First-principles data

crystal, space group, method, remark, heat of formation [eV atom⁻¹]
Ga2In3AsSb4, "Imm2, No. 44", TM, doubtful: it includes the strain energy of another functional's geometry, -0.1
NbZr3CN3, "Amm2, No. 38", TM, -, -1.5
LaIrAg, Imma, r2SCAN+SOC, doubtful: it includes the strain energy of another functional's geometry, -0.4
CoTi3Sn3SeS, "P-6, No. 174", DFT (PBEsol), -, -0.3
YCr4C4, I4/m, r2SCAN meta-GGA, doubtful, -0.2
VAlO4, "Cmcm, No. 63", r2SCAN meta-GGA, -, -2.9
Ga2STe2, R-3m, GAM, doubtful: it includes the strain energy of another functional's geometry, 0.0
Rb2Te5, "C2/m, No. 12", HSE06 hybrid DFT, -, -0.6